Calculated properties

Crystal & System & Theory & Remark & Result \\
\hline
hydroxyl-terminated α-Al2O3(0001) (bridging OH, 15.3 nm⁻²) & ordered monolayer of the aminosilane C14H16F17NSi (O-H* + R-SiMe2(NMe2) → O-SiMe2R* + HNMe2, R = 1H,1H,2H,2H-perfluorodecyl) & optB88-vdW on rev-vdW-DF2 geometries & this kind of calculation missed its lab check & surface coverage that minimizes the energy per molecule (out of 2.04, 2.56 and 3.41) 2.04 molecules/nm² \\
adsorbate-free Ag(111) surface & ordered monolayer of the thiol C8H18S (R-SH → RS* + ½ H2, R = octyl) & rev-vdW-DF2 & this kind of calculation missed its lab check; without the metal adatoms that real thiolates bind & surface coverage that minimizes the energy per molecule (out of 3.97, 4.63 and 5.56) 4.63 molecules/nm² \\
adsorbate-free Rh(111) surface & ordered monolayer of the thiol C8H18S (R-SH → RS* + ½ H2, R = octyl) & optB88-vdW on rev-vdW-DF2 geometries & this kind of calculation missed its lab check & surface coverage that minimizes the energy per molecule (out of 4.02, 4.6 and 5.36) 4.02 molecules/nm² \\
adsorbate-free Au(111) surface & ordered monolayer of the phosphonic acid C12H27O3P (R-PO(OH)2 → RPO3H* + ½ H2, R = dodecyl) & BEEF-vdW on rev-vdW-DF2 geometries & this kind of calculation missed its lab check; without the herringbone reconstruction & surface coverage that minimizes the energy per molecule (out of 3.43, 3.92 and 4.58) 3.43 molecules/nm² \\
adsorbate-free W(110) surface & ordered monolayer of the carboxylic acid C13H10O2 (R-COOH → RCOO* + ½ H2, R = biphenyl-4-yl) & BEEF-vdW on rev-vdW-DF2 geometries & this kind of calculation missed its lab check; at one density or more, a carboxylate has bent over, and binds through its carbon too & surface coverage that minimizes the energy per molecule (out of 3.54, 4.04 and 4.72) 4.04 molecules/nm² \\
adsorbate-free Cu(111) surface & ordered monolayer of the thiol C11H24S (R-SH → RS* + ½ H2, R = undecyl) & rev-vdW-DF2 & this kind of calculation missed its lab check; without the metal adatoms that real thiolates bind & surface coverage that minimizes the energy per molecule (out of 3.64, 4.55 and 5.21) 3.64 molecules/nm² \\
α-quartz SiO2(0001) with 9.7 geminal silanols per nm² & ordered monolayer of the silanetriol C2H8O3Si (O-H* + R-Si(OH)3 → O-Si(OH)2R* + H2O, R = ethyl) & optB88-vdW on rev-vdW-DF2 geometries & this kind of calculation missed its lab check; the silanes aren't cross-linked & packing density with the lower energy per molecule (3.25 vs. 4.87) 3.25 molecules/nm² \\
bare wurtzite ZnO(10-10) & ordered monolayer of the thiol C10H5F17S (R-SH → RS* + H*, R = 1H,1H,2H,2H-perfluorodecyl, H* on a surface anion) & BEEF-vdW on rev-vdW-DF2 geometries & this kind of calculation missed its lab check & surface coverage that minimizes the energy per molecule (out of 1.99, 2.39 and 2.98) 2.98 molecules/nm² \\
pristine m-WO3(001) & ordered monolayer of the carboxylic acid C9H18O2 (R-COOH → RCOO* + H*, R = octyl, H* on a surface anion) & BEEF-vdW on rev-vdW-DF2 geometries & this kind of calculation missed its lab check; at one density or more, protons moved, so the layer isn't quite the equation's product & packing density with the lower energy per molecule (1.84 vs. 3.69) 1.84 molecules/nm² \\
pristine Cu2O(111) & ordered monolayer of the carboxylic acid C7H6O2 (R-COOH → RCOO* + H*, R = phenyl, H* on a surface anion) & optB88-vdW on rev-vdW-DF2 geometries & this kind of calculation missed its lab check; a non-stoichiometric surface may be more stable; at one density or more, not every molecule is bonded to the surface; at one density or more, protons moved, so the layer isn't quite the equation's product; at one density or more, includes a rearrangement of the surface & packing density with the lower energy per molecule (3.23 vs. 4.84) 3.23 molecules/nm² \\
pristine TiN(100) & ordered monolayer of the phosphonic acid C8H19O3P (R-PO(OH)2 → RPO3* + H2, R = octyl) & r2SCAN+rVV10 on rev-vdW-DF2 geometries & this kind of calculation missed its lab check & surface coverage that minimizes the energy per molecule (out of 3.2, 3.74 and 4.48) 3.20 molecules/nm² \\
pristine m-ZrO2(-111) & ordered monolayer of the thiol C10H5F17S (R-SH → RS* + H*, R = 1H,1H,2H,2H-perfluorodecyl, H* on a surface anion) & r2SCAN+rVV10 on rev-vdW-DF2 geometries & this kind of calculation missed its lab check; at one density or more, protons moved, so the layer isn't quite the equation's product & packing density with the lower energy per molecule (2.25 vs. 3.38) 2.25 molecules/nm² \\
H/Si(111) (1 ML, on-top sites) & ordered monolayer of the alkyne C14H26 (Si-H* + R-C≡CH → Si-CH=CHR*, R = dodecyl) & r2SCAN+rVV10 on rev-vdW-DF2 geometries & this kind of calculation missed its lab check & surface coverage that minimizes the energy per molecule (out of 3.13, 3.91 and 5.21) 3.91 molecules/nm² \\
pristine m-HfO2(001) & ordered monolayer of the thiol C10H5F17S (R-SH → RS* + H*, R = 1H,1H,2H,2H-perfluorodecyl, H* on a surface anion) & rev-vdW-DF2 & this kind of calculation missed its lab check & surface coverage that minimizes the energy per molecule (out of 1.9, 2.53 and 3.79) 1.90 molecules/nm² \\
pristine GaN(10-10) & ordered monolayer of the thiol C18H38S (R-SH → RS* + H*, R = octadecyl, H* on a surface anion) & optB88-vdW on rev-vdW-DF2 geometries & this kind of calculation missed its lab check & surface coverage that minimizes the energy per molecule (out of 2.43, 3.04 and 4.06) 4.06 molecules/nm² \\
TiO2(101) (anatase, clean surface) & ordered monolayer of the thiol C11H24S (R-SH → RS* + H*, R = undecyl, H* on a surface anion) & optB88-vdW on rev-vdW-DF2 geometries & this kind of calculation missed its lab check; at one density or more, protons moved, so the layer isn't quite the equation's product & surface coverage that minimizes the energy per molecule (out of 2.58, 3.45 and 5.17) 2.58 molecules/nm² \\
adsorbate-free Pt(111) surface & ordered monolayer of the thiol C6H6S (R-SH → RS* + ½ H2, R = phenyl) & rev-vdW-DF2 & this kind of calculation missed its lab check & surface coverage that minimizes the energy per molecule (out of 3.75, 4.28 and 5) 3.75 molecules/nm² \\
adsorbate-free Ru(0001) surface & ordered monolayer of the sulfonic acid C18H38O3S (R-SO3H → RSO3* + ½ H2, R = octadecyl) & optB88-vdW on rev-vdW-DF2 geometries & this kind of calculation missed its lab check & surface coverage that minimizes the energy per molecule (out of 3.17, 3.97 and 4.54) 4.54 molecules/nm² \\
adsorbate-free Mo(110) surface & ordered monolayer of the sulfonic acid C8H18O3S (R-SO3H → RSO3* + ½ H2, R = octyl) & optB88-vdW on rev-vdW-DF2 geometries & this kind of calculation missed its lab check & surface coverage that minimizes the energy per molecule (out of 3.58, 4.09 and 4.77) 4.77 molecules/nm² \\